DFT results

At the hybrid DFT (HSE06) level, the hexagonal La₂O₃ (001) surface (18.1 Å film) shows an ionization potential (IP) of 6.4 eV.